Calculations on the gas-phase ligand exchange Cu(acac)2 + SiH2Cl2 → Cu(acac)Cl + SiH2ClOC(CH3)(CHC(CH3)(O)) (acac: acetylacetonate) with transition-state theory with Eckart tunneling on PBE0-D3(BJ)//ωB97X-D3(BJ) (remark: not checked against measurements) yield a log10 of the rate constant in cm³ molecule⁻¹ s⁻¹ (100 °C, high-pressure limit) of -23.6, a log10 of the rate constant in cm³ molecule⁻¹ s⁻¹ (200 °C, high-pressure limit) of -22.0, a log10 of the rate constant in cm³ molecule⁻¹ s⁻¹ (300 °C, high-pressure limit) of -20.9 and a log10 of the rate constant in cm³ molecule⁻¹ s⁻¹ (400 °C, high-pressure limit) of -20.2. Calculations on oxygen-site selenium in corundum (alumina) (N↑ − N↓ equivalent to 0 μB at q = +6 and 1 μB at q = +5) with HISS (remark: it has rearranged away from the named sites; an unsure charge correction; such values missed their lab check) yield a relaxation energy (charge +6, from the geometry of charge +5) of 1.55 eV and a relaxation energy (charge +5, from the geometry of charge +6) of 3.10 eV. With rev-vdW-DF2, we obtain for the elementary step AlH2I* + * → AlH2* + I* on Al3Ta(110) with Al termination (remark: this method missed its lab check) an activation barrier from the adsorbed reactant of 0.49 eV and an energy of the transition state relative to the gas-phase reactant of -1.79 eV. With r2SCAN meta-GGA, we obtain for fluorine substituting for oxygen in amorphous gallium zinc oxide with Ga:Zn = 1:2 (where the host O had bonds of 1.92 Å to Ga and 1.96, 1.99 and 2.09 Å to Zn, Fermi level at the bottom of the conduction band, with respect to 1/2 F2 and 1/2 O2) (remark: a learned potential made the glass; not checked against measurements; one site in one model; includes a lasting rearrangement of the glass) a formation energy (charge +1) of -0.80 eV. Calculations on the gas-phase reaction GeEt3 → GeEt2 + Et with ωB97M(2)//PBE0-D3(BJ) yield a bond dissociation enthalpy at 298 K of 195.3 kJ/mol. With r2SCAN meta-GGA, we obtain for the complex formed by a hydrogen interstitial and an oxygen monovacancy in zircon-type ZrSiO4 (most stable configuration of each charge state) (remark: the supercell may bias an open shell's anisotropy; not checked against measurements) a lowest principal value of the elastic dipole (positive if it expands the crystal) (charge -2, Fermi level at the valence band top) of -2.3 eV, a middle principal value of the elastic dipole (positive if it expands the crystal) (charge -2, Fermi level at the valence band top) of 4.8 eV and a highest principal value of the elastic dipole (positive if it expands the crystal) (charge -2, Fermi level at the valence band top) of 11.2 eV. With HSE06+rVV10 on r²SCAN+rVV10 geometries, we obtain for lone scandium atom on a free-standing one-layer 1T-ZrS2 membrane with one missing S atom in the top face (remark: not checked against measurements; may not be converged) a barrier to pass through the sheet from its deepest site of 2.00 eV. Calculations on the amorphous phase of In-Ga-Zn-O with 5:1:3 cation stoichiometry (pristine) with r²SCAN with semicore states (remark: such values missed their lab check, which had only other elements; a learned potential made the glass) yield a mean size of the quadrupole coupling C_Q of ¹¹⁵In (mean over 4 quenched samples) of 211 MHz, a mean size of the quadrupole coupling C_Q of ¹¹⁵In (lowest of 4 quenched samples) of 195 MHz, a mean size of the quadrupole coupling C_Q of ¹¹⁵In (highest of 4 quenched samples) of 220 MHz and a scatter (1σ) of the mean size of the quadrupole coupling C_Q of ¹¹⁵In (over 4 quenched samples) of 11 MHz. Calculations on an unsupported 4-cation-layer (001) slab cleaved from ferroelectric o-HfO2 (Pca21) (polar axis ∥ c, double-sided H2O adsorption at 2 per 26 Å² per face) with r²SCAN+rVV10 (remark: not checked against measurements; it may have no barrier to the lower form; sensitive to the arrangement of H; only metastable; the k-mesh can miss a band edge) yield an electron affinity (from the bulk band edge, polarization's positive face) of -0.43 eV and an electron affinity (from the bulk band edge, polarization's negative face) of 0.29 eV. With r2SCAN meta-GGA, we obtain for a Zn atom (bonded to 4 O; 3.68 Å from the defect) at interstitial H (charge -1; as H on metal; nearest metals Zn at 1.7 Å, Zn at 1.7 Å, In at 3.0 Å, In at 3.2 Å and Ga at 3.3 Å) in amorphous In-Ga-Zn oxide (In:Ga:Zn = 3:1:2) (remark: not checked against measurements; a learned potential made the glass; the structure isn't a minimum in HSE06; usually not the lowest form at this charge; includes a lasting rearrangement of the glass; without the cell's charged background, about 0.2 eV higher per unit of positive charge; with the core hole its sign may differ) an initial-state Zn 1s binding-energy shift (relative to its element's mean in the defect-free film) of -0.40 eV and an initial-state Zn 1s binding-energy shift (relative to the same atom without the defect) of -0.06 eV. With r²SCAN with semicore states, we obtain for a Ga atom (bonded to 4 O at 1.79 to 1.87 Å) in amorphous phase of In-Ga-Zn-O with 1:1:2 cation stoichiometry (quenched structure 6, no defects) (remark: such values missed their lab check; a learned potential made the glass) a quadrupole coupling C_Q of ⁷¹Ga of -17.7 MHz. Calculations on gaseous Ga(SiMe3)Cl2 (name: dichloro(trimethylsilyl)gallium) with ωB97X-D3(BJ) yield a Ga-Si distance of 2.388 Å, a Ga-Cl distance (center to ligand) of 2.151 Å, a Cl-Ga-Cl angle of 111 degrees, a smallest Cl-Ga-Si angle of 124 degrees and a largest Cl-Ga-Si angle of 125 degrees. Calculations on an intermediate of the gas-phase protolysis Pt(CH3)3Cp + HCl → Pt(CH3)2CpCl + CH4 (spin multiplicity 1, reacting bonds limited to the existing Pt-C and the new H-C) with r²SCAN-D4//ωB97X-D3(BJ) (remark: not checked against measurements) yield an enthalpy at 298 K relative to the separated reactants of 113.6 kJ/mol. With LAK ΔSCF on r²SCAN geometries, we obtain for a Zn atom (neighbours O at 1.92, 1.95 and 2.06 Å; H at 1.73 Å; nearest metal Zn at 2.83 Å; 1.73 Å from the defect) at an O vacancy holding one H (charge +1; as H on metal; the missing O was bonded to 3 In and 1 Zn; nearest metals Zn at 2.0 Å, In at 2.2 Å, In at 2.2 Å, In at 2.7 Å and Zn at 3.3 Å) in amorphous oxide of In and Zn in the atomic ratio 1:1 (remark: not checked against measurements; a learned potential made the glass; without the cell's charged background, about 0.2 eV higher per unit of positive charge) a core-level Zn 2p binding-energy shift (relative to its element's mean in the defect-free film) of 0.30 eV. With r²SCAN+rVV10, we obtain for InMe3 adsorbed on diamond(100)-(2×1), with one H on each dimer atom (molecularly adsorbed at 0.99 per nm²) (remark: not checked against measurements) an adsorption energy (negative if bound) of -0.51 eV. With RPBE on r²SCAN geometries, we obtain for an extra Al atom in amorphous Ti35Al15N50 (relaxed from the largest voids, mean over sites) (remark: the same calculation in r2SCAN missed its lab check; a learned potential made the glass; single hops understate the barrier to diffusion) a barrier of the easiest single hop of 1.07 eV and a solution energy at the easiest hop's saddle (against bulk Al) of 1.70 eV. Calculations on Al substituting for Co at the Σ9 (221)[1-10] symmetric tilt grain boundary in fluorite CoSi2 (1 solute atom per 1.27 nm²) with DFT (PBEsol) (remark: not checked against measurements; the fracture surfaces are metastable) yield a Rice-Wang change in the work of separation per solute atom (negative if embrittling) (solute left where the cleavage finds it) of -0.64 eV. With r²SCAN + spin-orbit coupling + Boltzmann transport with a constant relaxation time, we obtain for orthorhombic Al1 Ca1 Pd1 (space group Pbcm, No. 57) (crystal structure from r2SCAN, cell edges c, a, b in order of increasing length) (remark: the same calculation in r2SCAN missed its lab check on Hall coefficients for a constant mean free path; so anisotropic that a polycrystal's value can lie far from the mean) an ordinary weak-field Hall coefficient at 295 K (negative if electron-like) (field along a) of -0.011 ×10⁻¹⁰ m³/C, an ordinary weak-field Hall coefficient at 295 K (negative if electron-like) (field along b) of -6.51 ×10⁻¹⁰ m³/C, an ordinary weak-field Hall coefficient at 295 K (negative if electron-like) (field along c) of -8.05 ×10⁻¹⁰ m³/C and an ordinary weak-field Hall coefficient at 295 K (negative if electron-like) (averaged over directions) of -4.86 ×10⁻¹⁰ m³/C. Calculations on a Ga atom (neighbours O at 1.82, 1.83 and 1.83 Å; H at 1.69 Å; nearest metal Zn at 2.98 Å; 1.69 Å from the defect) at an O vacancy holding two H (charge +2; as one H on metal and a hydroxyl; the missing O was bonded to 2 In, 1 Ga and 1 Zn; nearest metals Ga at 1.7 Å, In at 2.2 Å, Zn at 2.6 Å, In at 2.7 Å and Ga at 3.7 Å) in amorphous phase of In-Ga-Zn-O with 1:3:2 cation stoichiometry with HSE06 ΔSCF on r²SCAN geometries (remark: not checked against measurements; a learned potential made the glass; without the cell's charged background, about 0.2 eV higher per unit of positive charge) yield a core-level Ga 2p binding-energy shift (relative to its element's mean in the defect-free film) of -0.09 eV. With r2SCAN meta-GGA, we obtain for an indium monovacancy in bixbyite indium oxide (space group Ia-3, No. 206) (In site with 6 O ligands, mean bond length 2.19 Å, net spin moment 1 μB when the charge is 0 and 0 μB when it is -1) (remark: one charge is never the lowest (negative U)) a mass-weighted displacement ΔQ between the charge states (0/-1) of 3.36 amu^½ Å and a largest displacement of an atom between the charge states (0/-1) of 0.12 Å. With r²SCAN+rVV10, we obtain for a 0°-aligned WS2/WS2 bilayer (bottom layer AbA, top layer BcB) (out-of-plane pressure of 1 GPa, stacking labeled bottom to top, anions in uppercase) (remark: not checked against measurements) an interlayer spacing between the facing atomic planes of 3.018 Å, an electrostatic potential step (vacuum above minus below) of -68.5 mV, an interlayer shear mode of rigid layers of 19.4 cm-1, an interlayer breathing mode of rigid layers of 34.4 cm-1, a splitting of the top two valence bands at K of 77 meV and a mean electrostatic potential at the upper layer's atoms minus the lower's of -67.5 mV. Calculations on orthorhombic BaNi2P4 (r2SCAN-optimized geometry with lattice parameters a < b < c) with HSE06 + Boltzmann transport with a constant mean free path (remark: the same calculation in r2SCAN missed its lab check) yield an ordinary weak-field Hall coefficient at 295 K (negative if electron-like) (field along a) of 5.17 ×10⁻¹⁰ m³/C, an ordinary weak-field Hall coefficient at 295 K (negative if electron-like) (field along b) of 9.60 ×10⁻¹⁰ m³/C, an ordinary weak-field Hall coefficient at 295 K (negative if electron-like) (field along c) of 4.56 ×10⁻¹⁰ m³/C and an ordinary weak-field Hall coefficient at 295 K (negative if electron-like) (averaged over directions) of 6.44 ×10⁻¹⁰ m³/C. With r²SCAN+rVV10, we obtain for layer-ordered wurtzite AlN with In on 25% of cation sites, all in every second (0001) cation layer (no applied stress or strain, modeled with an Al36In12N48 cell) a static permittivity perpendicular to c (at fixed strain) of 8.82 and a static permittivity along c (at fixed strain) of 9.74. Calculations on coherently strained Cu on Pt(100) (film thickness of 2 monolayers) with r²SCAN+rVV10 (remark: the program warned about an electronic state) yield a work function of 4.58 eV, a shortest distance from the first layer to substrate Pt of 2.63 Å, a Bader charge per atom of the first layer of 0.20 e, a magnitude of the top layer's Hirshfeld spin moment per atom of 0.00 μB and a top layer's d-band centre relative to the Fermi level of -2.13 eV. Calculations on 3.12 cat.% La + 3.12 cat.% Y co-doped tetragonal Hf0.5Zr0.5O2 (P42/nmc) with compensating O vacancies on 1.56% of O sites (zero stress, one Hf15Zr15LaYO63 special quasirandom structure (SQS)) with r2SCAN meta-GGA (remark: the same calculation in r2SCAN+rVV10 missed its lab check; the tetragonal cell is distorted, and is tetragonal only on average; the cell is held, and may deform if free; linear only in small fields) yield a mean static permittivity (at fixed strain) of 42.0, a lowest principal static permittivity (at fixed strain) of 20.8, a middle principal static permittivity (at fixed strain) of 48.9 and a highest principal static permittivity (at fixed strain) of 56.3. With HSE06-D3(BJ)//r²SCAN+rVV10, we obtain for the reaction N-H* + Ir(acac)3 → N-Ir(acac)2* + Hacac (first ligand exchange) on β-Si3N4 (0001) surface with NH2 and NH densities of 6.0 and 6.0 nm⁻², respectively (surface supercell of 1.50 nm²) (remark: r2SCAN+rVV10 missed its lab check on barriers) an activation barrier (from the adsorbed state) of 1.89 eV, a reverse barrier (from an intermediate) of 1.53 eV and an overall barrier (largest rise from any state to a later one, desorption included) of 1.90 eV. With HSE06 ΔSCF, we obtain for a C atom (bonded to 3 Si at 1.79 to 1.80 Å; 0.0 Å from the defect's centre; 0.8 Å into the 4H-SiC from the interface at the C face (000-1) of 4H-SiC) at a C dangling bond (backed by three Si) (charge -1; 0.8 Å into the 4H-SiC from the interface at the C face (000-1) of 4H-SiC) in a stack of SiO2/4H-SiC (polar faces, model 2) (remark: atoms' shifts narrowly missed their lab check; one small model of the interface) a core-level C 1s binding-energy shift (relative to the same atom without the defect) of -2.30 eV. Calculations on the Cd + Pt system (two neutral atoms in free space) (most stable electronic state found within the spin-unrestricted approach) with scalar-relativistic r²SCAN (remark: spin-contaminated, so the true ground state's may differ) yield a net number of unpaired spins (1.1 Å apart) of 0.00 and a net number of unpaired spins (2.4 Å apart) of 0.00. Calculations on an O atom (bonded to 3 Ga; 3.40 Å from the defect) at interstitial H (charge -1; as H on metal; nearest metals Ga at 1.6 Å, In at 2.2 Å, Ga at 3.0 Å, Zn at 3.0 Å and Ga at 3.3 Å) in amorphous phase of In-Ga-Zn-O with 2:3:1 cation stoichiometry with LAK on r²SCAN geometries (remark: such values missed their lab check; a learned potential made the glass; usually not the lowest form at this charge; includes a lasting rearrangement of the glass) yield a quadrupole coupling C_Q of ¹⁷O of 5.24 MHz. Calculations on TiF4/C54-TiSi2(111) (Si termination, Ti precoverage 17.6 nm⁻²) (A = 1.36 nm²) with rev-vdW-DF2 (remark: the program warned about an electronic state) yield a net Bader charge on the adsorbate of -1.89 e, a work function change on adsorption of 0.26 eV and a highest harmonic wavenumber of the adsorbate of 431 cm-1. With DD-PBE0, we obtain for V_O in amorphous In-Ga-Zn-O (In:Ga:Zn = 10:1:1 at. ratio) (sample-averaged) (remark: a learned potential made the glass; not checked against measurements) a long-range migration barrier from the deepest site (charge +2) of 1.29 eV. Calculations on half-Heusler MgCuSn (r2SCAN-optimized geometry) with LAK yield a ballistic conductance per area (across the (001) plane) of 0.702 ×10¹⁵ S/m², a ballistic conductance per area (across the (110) plane) of 0.685 ×10¹⁵ S/m² and a ballistic conductance per area (across the (111) plane) of 0.713 ×10¹⁵ S/m².